Simulation summary

| Compound | Theory | Remark | Thermochemical threshold energy at 0 K [eV] |
|---|---|---|---|
| the gas-phase dissociative electron attachment e⁻ + GeHF2 → GeHF⁻ + F | ωB97M-V//ωB97X-D3(BJ) | not checked against measurements | 2.87 |